DFT results

| compound | case | theory | remark | result |
|---|---|---|---|---|
| amorphous Ga-Zn mixed oxide with a molar Ga-to-Zn ratio of 1:2 | O vacancy (charge +1; the missing O was bonded to 1 Ga and 3 Zn; nearest metals Ga at 1.6 Å, Zn at 2.0 Å, Zn at 2.2 Å, Zn at 2.3 Å and Zn at 3.2 Å) | HSE06 on r²SCAN geometries | not checked against measurements; a learned potential made the glass; this form is never the stable one in HSE06 | overall ESR hyperfine broadening from In, Ga and H nuclei (standard deviation σ) 68.8 mT; rms EPR linewidth ΔB_rms (whole pattern, In, Ga and H hyperfine structure, top-contributing nucleus left out) 3.8 mT; normalized participation ratio of the spin density (~160-atom cell) 0.038 |
| amorphous 1:3:6 indium-gallium-zinc oxide | O vacancy (charge +1; the missing O was bonded to 1 Ga and 2 Zn; nearest metals Zn at 1.8 Å, Ga at 1.8 Å, Ga at 2.8 Å, Zn at 2.9 Å and Zn at 3.4 Å) | HSE06 on r²SCAN geometries | not checked against measurements; a learned potential made the glass; it may ionize in a larger cell; this form is never the stable one in HSE06 | overall ESR hyperfine broadening from In, Ga and H nuclei (standard deviation σ) 36.6 mT; rms EPR linewidth ΔB_rms (whole pattern, In, Ga and H hyperfine structure, top-contributing nucleus left out) 12.3 mT; normalized participation ratio of the spin density (~150-atom cell) 0.057 |
| amorphous 2:3:1 indium-gallium-zinc oxide | O vacancy (charge +1; the missing O was bonded to 2 Ga and 1 Zn; nearest metals Ga at 1.8 Å, Ga at 1.8 Å, Zn at 2.7 Å, Ga at 3.5 Å and Zn at 3.5 Å) | LAK on r²SCAN geometries | not checked against measurements; a learned potential made the glass; this form is never the stable one in HSE06 | overall ESR hyperfine broadening from In, Ga and H nuclei (standard deviation σ) 41.2 mT; rms EPR linewidth ΔB_rms (whole pattern, In, Ga and H hyperfine structure, top-contributing nucleus left out) 25.0 mT; normalized participation ratio of the spin density (~170-atom cell) 0.044 |
| amorphous InGaZnO4 (cooled at 3 K/ps) | interstitial H (charge 0; as H on metal; nearest metals Zn at 1.7 Å, In at 2.4 Å, Ga at 2.5 Å, Ga at 2.6 Å and In at 3.0 Å) | HSE06 on r²SCAN geometries | not checked against measurements; a learned potential made the glass; this form is never the stable one in HSE06 | overall ESR hyperfine broadening from In, Ga and H nuclei (standard deviation σ) 22.6 mT; rms EPR linewidth ΔB_rms (whole pattern, In, Ga and H hyperfine structure, top-contributing nucleus left out) 13.3 mT; normalized participation ratio of the spin density (~170-atom cell) 0.029 |
| amorphous Ga-Zn mixed oxide with a molar Ga-to-Zn ratio of 1:1 | O vacancy holding one H (charge 0; as H on metal; the missing O was bonded to 2 Ga and 2 Zn; nearest metals Ga at 1.6 Å, Ga at 1.7 Å, Zn at 2.1 Å, Zn at 2.4 Å and Zn at 2.9 Å) | DFT-r2SCAN | not checked against measurements; a learned potential made the glass; this form is never the stable one in HSE06 | overall ESR hyperfine broadening from In, Ga and H nuclei (standard deviation σ) 33.1 mT; rms EPR linewidth ΔB_rms (whole pattern, In, Ga and H hyperfine structure, top-contributing nucleus left out) 5.2 mT; normalized participation ratio of the spin density (~160-atom cell) 0.067 |
| amorphous 1:3:2 indium-gallium-zinc oxide | O vacancy (charge +1; the missing O was bonded to 2 Ga and 1 Zn; nearest metals Ga at 1.9 Å, Zn at 2.0 Å, Ga at 2.2 Å, Ga at 3.7 Å and Zn at 3.9 Å) | DFT-r2SCAN | not checked against measurements; a learned potential made the glass; this form is never the stable one in HSE06 | overall ESR hyperfine broadening from In, Ga and H nuclei (standard deviation σ) 34.9 mT; rms EPR linewidth ΔB_rms (whole pattern, In, Ga and H hyperfine structure, top-contributing nucleus left out) 6.3 mT; normalized participation ratio of the spin density (~170-atom cell) 0.056 |
| amorphous 1:1:2 indium-gallium-zinc oxide | interstitial H (charge 0; as H on metal; nearest metals Zn at 1.6 Å, Zn at 2.1 Å, Zn at 2.8 Å, Zn at 3.2 Å and In at 3.3 Å) | LAK on r²SCAN geometries | not checked against measurements; a learned potential made the glass; the structure isn't a minimum in HSE06; this form is never the stable one in HSE06 | overall ESR hyperfine broadening from In, Ga and H nuclei (standard deviation σ) 13.5 mT; rms EPR linewidth ΔB_rms (whole pattern, In, Ga and H hyperfine structure, top-contributing nucleus left out) 5.0 mT; normalized participation ratio of the spin density (~160-atom cell) 0.047 |
| Ga2O3 (amorphous) | O vacancy holding one H (charge 0; as H on metal; the missing O was bonded to 3 Ga; nearest metals Ga at 1.8 Å, Ga at 1.8 Å, Ga at 2.5 Å, Ga at 3.1 Å and Ga at 3.4 Å) | LAK on r²SCAN geometries | not checked against measurements; a learned potential made the glass; this form is never the stable one in HSE06 | overall ESR hyperfine broadening from In, Ga and H nuclei (standard deviation σ) 110.0 mT; rms EPR linewidth ΔB_rms (whole pattern, In, Ga and H hyperfine structure, top-contributing nucleus left out) 14.7 mT; normalized participation ratio of the spin density (~180-atom cell) 0.034 |
| amorphous Ga-Zn mixed oxide with a molar Ga-to-Zn ratio of 2:1 | O vacancy (charge +1; the missing O was bonded to 2 Ga and 1 Zn; nearest metals Zn at 1.9 Å, Ga at 2.1 Å, Ga at 2.3 Å, Ga at 3.5 Å and Zn at 3.8 Å) | DFT-r2SCAN | not checked against measurements; a learned potential made the glass; this form is never the stable one in HSE06 | overall ESR hyperfine broadening from In, Ga and H nuclei (standard deviation σ) 59.4 mT; rms EPR linewidth ΔB_rms (whole pattern, In, Ga and H hyperfine structure, top-contributing nucleus left out) 2.8 mT; normalized participation ratio of the spin density (~170-atom cell) 0.042 |
| amorphous Ga-Zn mixed oxide with a molar Ga-to-Zn ratio of 5:1 | O vacancy holding one H (charge 0; as H on metal; the missing O was bonded to 3 Ga; nearest metals Ga at 1.6 Å, Ga at 1.7 Å, Ga at 1.9 Å, Zn at 3.2 Å and Ga at 3.3 Å) | LAK on r²SCAN geometries | not checked against measurements; a learned potential made the glass; this form is never the stable one in HSE06 | overall ESR hyperfine broadening from In, Ga and H nuclei (standard deviation σ) 72.8 mT; rms EPR linewidth ΔB_rms (whole pattern, In, Ga and H hyperfine structure, top-contributing nucleus left out) 27.5 mT; normalized participation ratio of the spin density (~170-atom cell) 0.044 |
| amorphous In-Ga-Zn oxide (In:Ga:Zn = 2:1:3) | O vacancy (charge +1; the missing O was bonded to 1 Ga and 2 Zn; nearest metals Ga at 1.7 Å, Zn at 2.0 Å, Zn at 2.1 Å, Zn at 3.0 Å and Ga at 3.5 Å) | LAK on r²SCAN geometries | not checked against measurements; a learned potential made the glass; this form is never the stable one in HSE06 | overall ESR hyperfine broadening from In, Ga and H nuclei (standard deviation σ) 84.0 mT; rms EPR linewidth ΔB_rms (whole pattern, In, Ga and H hyperfine structure, top-contributing nucleus left out) 10.0 mT; normalized participation ratio of the spin density (~160-atom cell) 0.041 |
| amorphous In-Ga-Zn oxide (In:Ga:Zn = 1:2:1) | O vacancy (charge +1; the missing O was bonded to 3 Ga; nearest metals Ga at 1.8 Å, Ga at 1.9 Å, Ga at 2.1 Å, Zn at 2.7 Å and Ga at 3.6 Å) | LAK on r²SCAN geometries | not checked against measurements; a learned potential made the glass; this form is never the stable one in HSE06 | overall ESR hyperfine broadening from In, Ga and H nuclei (standard deviation σ) 113.3 mT; rms EPR linewidth ΔB_rms (whole pattern, In, Ga and H hyperfine structure, top-contributing nucleus left out) 6.2 mT; normalized participation ratio of the spin density (~170-atom cell) 0.030 |
| amorphous In-Ga mixed oxide with a molar In-to-Ga ratio of 3:1 | O vacancy (charge +1; the missing O was bonded to 2 In and 1 Ga; nearest metals Ga at 2.0 Å, In at 2.3 Å, In at 2.4 Å, Ga at 2.9 Å and In at 3.5 Å) | HSE06 on r²SCAN geometries | not checked against measurements; a learned potential made the glass; it may ionize in a larger cell; this form is never the stable one in HSE06 | overall ESR hyperfine broadening from In, Ga and H nuclei (standard deviation σ) 87.3 mT; rms EPR linewidth ΔB_rms (whole pattern, In, Ga and H hyperfine structure, top-contributing nucleus left out) 67.8 mT; normalized participation ratio of the spin density (~180-atom cell) 0.081 |
| amorphous In-Ga-Zn oxide (In:Ga:Zn = 4:2:3) | O vacancy (charge +1; the missing O was bonded to 2 In and 2 Zn; nearest metals In at 2.0 Å, Zn at 2.2 Å, Zn at 2.6 Å, In at 3.2 Å and In at 3.5 Å) | DFT-r2SCAN | not checked against measurements; a learned potential made the glass; it may ionize in a larger cell; this form is never the stable one in HSE06 | overall ESR hyperfine broadening from In, Ga and H nuclei (standard deviation σ) 379.9 mT; rms EPR linewidth ΔB_rms (whole pattern, In, Ga and H hyperfine structure, top-contributing nucleus left out) 66.5 mT; normalized participation ratio of the spin density (~170-atom cell) 0.086 |
| amorphous In-Ga-Zn oxide (In:Ga:Zn = 1:4:1) | O vacancy holding one H (charge 0; with one electron trapped on metals) | LAK on r²SCAN geometries | not checked against measurements; a learned potential made the glass; such forms are almost never the stable ones; some sites may ionize in a larger cell; some sites aren't minima in HSE06 | square root of the second central moment of the full In, Ga and H EPR hyperfine pattern (mean over 8 sites) 170.1 mT; rms width of the whole ESR spectrum from In, Ga and H hyperfine splittings (smallest of 8 sites) 71.8 mT; total In, Ga and H hyperfine broadening of the ESR signal (1σ), highest of 8 sites 522.8 mT; spread in overall ESR rms width from combined In, Ga and H hfs (1σ over 8 sites) 146.1 mT |
| amorphous 2:1:1 indium-gallium-zinc oxide | O vacancy (charge +1; the missing O was bonded to 3 In and 1 Zn; nearest metals In at 1.9 Å, Zn at 2.2 Å, In at 2.3 Å, In at 2.4 Å and Ga at 3.3 Å) | LAK on r²SCAN geometries | not checked against measurements; a learned potential made the glass; this form is never the stable one in HSE06 | overall ESR hyperfine broadening from In, Ga and H nuclei (standard deviation σ) 308.1 mT; rms EPR linewidth ΔB_rms (whole pattern, In, Ga and H hyperfine structure, top-contributing nucleus left out) 49.1 mT; normalized participation ratio of the spin density (~170-atom cell) 0.046 |
| amorphous 2:1:2 indium-gallium-zinc oxide | interstitial H (charge 0; as H on metal; nearest metals Zn at 1.7 Å, In at 2.0 Å, Zn at 3.1 Å, In at 3.2 Å and Ga at 3.3 Å) | HSE06 on r²SCAN geometries | not checked against measurements; a learned potential made the glass; the structure isn't a minimum in HSE06; this form is never the stable one in HSE06 | overall ESR hyperfine broadening from In, Ga and H nuclei (standard deviation σ) 29.3 mT; rms EPR linewidth ΔB_rms (whole pattern, In, Ga and H hyperfine structure, top-contributing nucleus left out) 17.7 mT; normalized participation ratio of the spin density (~160-atom cell) 0.045 |